Calculated properties

DFT (LDA) run on zirconium vanadium selenide (ZrVSe4) (P2/m), freestanding sheet, thickness of 2 layers finished: near-Fermi-level density of states (DOS, window half-width ≈ 0.2 eV) = 0.614 states/eV per atom, degree of spin polarisation around EF = 74.72 %, largest atomic spin magnetic moment = 1.090 μB
r2SCAN+rVV10 run on VSe5 (Cmcm), sheet, 2 layers (remark: doubtful: the k-mesh, or the interpolation on it, may be too coarse) finished: near-Fermi-level density of states (DOS, window half-width ≈ 0.2 eV) = 0.090 states/eV per atom
DFT (r2SCAN) run on Zr-Pd-In compound Zr6PdIn (I4/mmm) finished: near-Fermi-level density of states (DOS, window half-width ≈ 0.2 eV) = 0.793 states/eV per atom
DFT-PBEsol run on Ir-Ni-Zn compound IrNi5Zn4 (P4/mmm), (101) surface, d_slab = 10.4 Å finished: near-Fermi-level density of states (DOS, window half-width ≈ 0.2 eV) = 0.766 states/eV per atom
DFT (r2SCAN) run on VRuO3 (P-1), (010) surface, 8.5 Å film (remark: doubtful) finished: near-Fermi-level density of states (DOS, window half-width ≈ 0.2 eV) = 0.302 states/eV per atom, degree of spin polarisation around EF = 91.21 %, largest atomic spin magnetic moment = 1.283 μB
v2-sregTM run on Ta-Pt compound Ta8Pt (Fmmm) finished: near-Fermi-level density of states (DOS, window half-width ≈ 0.2 eV) = 0.879 states/eV per atom
DFT-PBEsol run on Sc-Pt-In compound ScPtIn2 (I4/mmm), (100) surface, d_slab = 4.5 Å (remark: doubtful) finished: near-Fermi-level density of states (DOS, window half-width ≈ 0.2 eV) = 0.742 states/eV per atom
DFT (r2SCAN) run on Sc-Ir-Co-Ga compound Sc2IrCoGa4 (Amm2), (010) surface, d_slab = 6.1 Å finished: near-Fermi-level density of states (DOS, window half-width ≈ 0.2 eV) = 0.750 states/eV per atom
DFT (LDA) run on Zr-Co-Al compound ZrCo2Al (Fm-3m) finished: near-Fermi-level density of states (DOS, window half-width ≈ 0.2 eV) = 0.561 states/eV per atom, avg. Fermi velocity vF = 3.109 10⁵ m/s, degree of spin polarisation around EF = 42.59 %, largest atomic spin magnetic moment = 0.507 μB
WC run on Ca-Cu-Zn compound Ca2Cu3Zn (P63/mmc), (10-10) surface, d_slab = 13.8 Å finished: near-Fermi-level density of states (DOS, window half-width ≈ 0.2 eV) = 0.532 states/eV per atom
DFT (LDA) run on Y-Au-Ga compound YAu3Ga2 (C2/m), (110) surface, d_slab = 8.5 Å finished: near-Fermi-level density of states (DOS, window half-width ≈ 0.2 eV) = 0.482 states/eV per atom
BEEF-vdW run on In4SnTe5 (I4/mmm), (100) surface, 8.8 Å film finished: near-Fermi-level density of states (DOS, window half-width ≈ 0.2 eV) = 0.475 states/eV per atom
DFT-PBEsol run on Rh-Ni compound Rh3Ni (Pmmm), (110) surface, d_slab = 4.3 Å finished: near-Fermi-level density of states (DOS, window half-width ≈ 0.2 eV) = 1.958 states/eV per atom, degree of spin polarisation around EF = -3.57 %, largest atomic spin magnetic moment = 0.507 μB
DFT (LDA) run on Zr4RhGa (I422), (100) surface, 13.3 Å film finished: near-Fermi-level density of states (DOS, window half-width ≈ 0.2 eV) = 1.080 states/eV per atom
hybrid DFT (HSE06) run on Pt-Cu compound PtCu4, film, in (001) orientation,, ca. 7 Å thick finished: near-Fermi-level density of states (DOS, window half-width ≈ 0.2 eV) = 0.224 states/eV per atom
DFT (r2SCAN) run on Ag2Ba2CoO2Se2(100) slab (I4/mmm), d_slab = 6.0 Å finished: near-Fermi-level density of states (DOS, window half-width ≈ 0.2 eV) = 0.186 states/eV per atom, degree of spin polarisation around EF = -58.28 %, largest atomic spin magnetic moment = 2.536 μB
r2SCAN+rVV10 run on titanium carbide (Ti2C) (P-3m1), (10-10) surface, d_slab = 10.5 Å finished: near-Fermi-level density of states (DOS, window half-width ≈ 0.2 eV) = 1.010 states/eV per atom
DFT-PBEsol run on Ni-In-Al compound Ni3InAl2 (P4/mmm) finished: near-Fermi-level density of states (DOS, window half-width ≈ 0.2 eV) = 0.370 states/eV per atom, Voigt–Reuss–Hill shear modulus = 69.04 GPa, E_Hill = 180.7 GPa, elastic modulus C11 = 212.3 GPa, elastic modulus C12 = 140.5 GPa, elastic modulus C13 = 119.0 GPa
HSE12s run on V-Ni compound VNi3 (Pmmn) finished: near-Fermi-level density of states (DOS, window half-width ≈ 0.2 eV) = 0.493 states/eV per atom
DFT (r2SCAN) run on Pd-Au compound Pd5Au7, film, in (100) orientation,, ~13 Å thick ({10-12} of the parent hexagonal lattice), outermost Au replaced by Cd finished: near-Fermi-level density of states (DOS, window half-width ≈ 0.2 eV) = 0.442 states/eV per atom
DFT (r2SCAN) run on Nb-W compound Nb5W3 (P4/mmm), (110) surface, d_slab = 11.4 Å finished: near-Fermi-level density of states (DOS, window half-width ≈ 0.2 eV) = 0.899 states/eV per atom
hybrid DFT (HSE06) run on uranium iridium germanide (UIr2Ge2) (P4/nmm), (100) surface, d_slab = 6.2 Å (remark: not the ground state) finished: near-Fermi-level density of states (DOS, window half-width ≈ 0.2 eV) = 0.301 states/eV per atom, degree of spin polarisation around EF = -1.24 %
r2SCAN+D3(BJ)-ATM run on Zr-Ru-Zn compound Zr2RuZn (P4/mmm), (110) surface, d_slab = 4.6 Å finished: near-Fermi-level density of states (DOS, window half-width ≈ 0.2 eV) = 1.019 states/eV per atom
hybrid DFT (HSE06) run on Ba-Ir-Ga-Sn compound BaIr2GaSn (P4/nmm), (100) surface, d_slab = 6.6 Å finished: near-Fermi-level density of states (DOS, window half-width ≈ 0.2 eV) = 0.451 states/eV per atom